DFT results

| crystal | space group | case | functional | remark | result |
|---|---|---|---|---|---|
| wurtzite GaN with Y on 33.3% of the cation sites | - | (0001) film at +2% biaxial strain, one quasi-random Ga32Y16N48 cell | r2SCAN+rVV10 | - | average effective coordination number of Ga 3.9; average first-shell bond length of Ga 1.987 Å; average effective coordination number of Y 4.1; average first-shell bond length of Y 2.253 Å; average effective coordination number of N 3.6; average first-shell bond length of N 2.038 Å |
| the reaction HCOOH* → CHOH* + O* on Ir(111) precovered with 11.6 F per nm² | - | 1.03 nm² cell | harmonic transition-state theory on optB88-vdW//rev-vdW-DF2 | the same calculation in rev-vdW-DF2 missed its lab check on clean surfaces' barriers | log₁₀ of the forward rate constant kf (s⁻¹) at 200 °C -6.9; log₁₀ of the forward rate constant kf (s⁻¹) at 300 °C -3.5; log₁₀ of the forward rate constant kf (s⁻¹) at 400 °C -1.1; log10 of the site-normalized backward rate constant in s⁻¹ at unit coverages, 300 °C 0.2 |
| antipolar orthorhombic (Pbca) Hf0.5Zr0.5O2 with Gd on 6.25% of the cation sites and F on 3.12% of the anion sites | - | stress-free, one quasi-random Hf15Zr15Gd2O62F2 cell | r2SCAN+rVV10 | not checked against measurements | smallest pseudocubic lattice constant 5.035 Å; median of the three pseudocubic lattice parameters 5.096 Å; longest pseudocubic lattice constant 5.262 Å |
| gas-phase ion-pair formation e⁻ + TeH(SiMe3) → Te(SiMe3)⁺ + H⁻ + e⁻ | - | - | B2GP-PLYP-D3(BJ)//ωB97X-D3(BJ) | not checked against measurements | thermodynamic energy threshold E_thr at 0 K 10.02 eV |
| gas-phase dissociation SiCl(NMe2)3 → Si(NMe2)3 + Cl | - | - | PBE0-D3(BJ)//ωB97X-D3(BJ) | not checked against measurements | bond dissociation energy (BDE) at 0 K 4.99 eV |
| reaction of CH3C(O)OOH with GeH2(OH)(SiH3) in water to give CH3COOH and GeH(OH)2(SiH3) | - | in pure water, 1 M undissociated molecules, continuum solvation only | r2SCAN-D4/SMD//B3LYP-D4 | checked against only a few measurements | change in Gibbs energy on reaction at 25 °C -366.0 kJ mol⁻¹ |
| otherwise H-terminated 4H-SiC(0001) with bilayer steps | - | reaction SiH2(g) → SiH2* (addition to dangling bonds; the Si atom bridges the two sites) at an atom of a step's edge and the lower terrace's nearest (bare C and bare Si), 2.62 nm² simulation cell | r2SCAN+rVV10 | a structure isn't fully relaxed | zero-point vibrational energy (ZPVE) correction to the reaction energy of the product relative to the separated reactants 0.21 eV |
| SiH* → H* + Si* on Mo(111) | - | - | harmonic transition-state theory on optB88-vdW//rev-vdW-DF2 | the same calculation in rev-vdW-DF2 missed its lab check on barriers | log₁₀ of the forward rate constant kf (s⁻¹) at 200 °C 11.7; log₁₀ of the forward rate constant kf (s⁻¹) at 300 °C 12.0; log₁₀ of the forward rate constant kf (s⁻¹) at 400 °C 12.2; log10 of the site-normalized backward rate constant in s⁻¹ at unit coverages, 300 °C 7.8 |
| gas-phase reaction GaMe2(CF3) → GaMe(CF3) + Me | - | - | a collision-limit estimate on ωB97M-V//PBE0-D3(BJ) | not checked against measurements | log10 of the upper-bound first-order rate constant (s⁻¹) in the high-pressure limit at 200 °C -18.0; log10 of the upper-bound first-order rate constant (s⁻¹) in the high-pressure limit at 300 °C -11.8; log10 of the upper-bound first-order rate constant (s⁻¹) in the high-pressure limit at 400 °C -7.4 |
| tantalum(III) nitride (TaN) | P-6m2, hexagonal | diffusion of interstitial hydrogen, ∥ (001) plane, direction of lowest diffusivity, no quantum tunneling | r2SCAN+rVV10 + harmonic transition-state theory on rescaled r2SCAN geometries and vibrations | not checked against measurements | log₁₀ D (D in m²/s) at 100 °C -40.8; log₁₀ D (D in m²/s) at 400 °C -25.1; log₁₀ D (D in m²/s) at 800 °C -17.8; Arrhenius activation energy Ea of diffusion at 400 °C 2.61 eV; log10 D0 (D0 in m²/s, T = 400 °C) -5.6 |
| isolated neutral Ni–Hg atom pair | - | most stable electronic state found, E = 0 for the dissociated atoms | scalar-relativistic Hartree-Fock | not checked against measurements | pair interaction energy at an interatomic distance of 0.8 Å 467.6 eV; pair interaction energy at an interatomic distance of 0.9 Å 288.0 eV; pair interaction energy at an interatomic distance of 1 Å 183.4 eV; pair interaction energy at an interatomic distance of 1.1 Å 119.5 eV; pair interaction energy at an interatomic distance of 1.2 Å 79.44 eV; pair interaction energy at an interatomic distance of 1.3 Å 53.45 eV |
| Al0.67Sc0.33N in the flat-layer P6_3/mmc-type hexagonal structure (planarity imposed), with Ca on 4.17% and Si on 4.17% of cation sites | - | zero external stress, random alloy modelled by one Al28Sc16Si2Ca2N48 SQS | DFT (r2SCAN) | not checked against measurements | energy referenced to the wurtzite polymorph 95.8 meV per formula unit |